orthorhombic La4PdAg3 (space group #25), -0.75% (001) biaxial strain; HISS+SOC; calculated bandgap energy: 0.00 eV
Hf2Zr2Se7Te (space group Cm); HSE06+D3(BJ); calculated bandgap energy: 0.36 eV
trigonal Hg3SSe2 (space group #156), uniaxial strain ε = +1% along [0001]; GGA-PBEsol; calculated bandgap energy: 0.00 eV
monoclinic Li2SnTe3 (space group #8), Imm2-type ordering; r2SCAN meta-GGA; calculated bandgap energy: 0.68 eV
Y2O (space group P-3m1); HSE12s; calculated bandgap energy: 0.00 eV
tetragonal PbCd4S5 (space group #139); HSE06 hybrid DFT; calculated bandgap energy: 0.00 eV
monoclinic ordered Ba0.5Sr0.5Bi2O6 (space group #12), -0.8% (001) biaxial strain; DSH; calculated bandgap energy: 3.79 eV
LiNbO2 (space group P63/mmc), -1.5% uniaxial strain along [1-100]; HSE06 hybrid DFT; calculated bandgap energy: 2.36 eV
triclinic C14H22CuN4 (space group #2), external pressure of 1 GPa; rVV10 (remark: doubtful: the cell isn't fully relaxed); calculated bandgap energy: 0.86 eV
tetragonal MoCo2Ni (space group #123); r2SCAN meta-GGA; calculated bandgap energy: 0.00 eV
monoclinic MnS6F2 (space group #12), in the ferromagnetic phase; HSE06 hybrid DFT; calculated bandgap energy: 2.43 eV
Ba3Mg2Cu2Bi4 (space group P-3m1), +2% biaxial strain in the (0001) plane; HSE06 hybrid DFT; calculated bandgap energy: 0.45 eV
tetragonal Hf5P4 (space group #87); HSE12s; calculated bandgap energy: 0.00 eV
α-Ta, strained +1.12% in shear between [001] and [110]; BEEF-vdW; calculated bandgap energy: 0.00 eV; vs experiment: unstrained Ta (Im-3m): band gap = 0 eV (a metal, no gap)
orthorhombic La3CP (space group #63); r2SCAN+SOC; calculated bandgap energy: 0.00 eV
orthorhombic ordered Cu2Cd0.5Hg0.5SnSe2Te2 (space group #38); GGA-PBEsol; calculated bandgap energy: 0.00 eV
rhombohedral CB4Cl6O (space group #160), external pressure of 1.5 GPa; optB88-vdW; calculated bandgap energy: 4.01 eV
ordered Hf0.5Zr0.5STe, freestanding sheet, uniaxially strained in-plane by +0.5%, normal to a shortest lattice vector; GGA-PBEsol; calculated bandgap energy: 0.00 eV
tetragonal Mo2Ni (space group #140), +0.8% (001) biaxial strain; r2SCAN meta-GGA; calculated bandgap energy: 0.00 eV
tetragonal CsCaP (space group #129); HSE06 hybrid DFT; calculated bandgap energy: 2.41 eV
InSbS2 (space group R3m); rVV10; calculated bandgap energy: 0.49 eV
rhombohedral As2SSe2 (space group #166), external pressure of 2 GPa; MN12-L; calculated bandgap energy: 0.66 eV; vs experiment: As2SSe2 (amorphous) at ambient pressure: optical gap = 1.62 eV (298 K, photon energy where absorption coefficient is about 8 cm-1, optical transmission)
NaHCl2 (space group Pnnm), +4.5% uniaxial strain along [010]; DD-PBE0; calculated bandgap energy: 8.76 eV
tetragonal MnFeIr2Co2In2 (space group #115), 100% unlike-species pairs, P-4m2 ordering; r2SCAN meta-GGA; calculated bandgap energy: 0.00 eV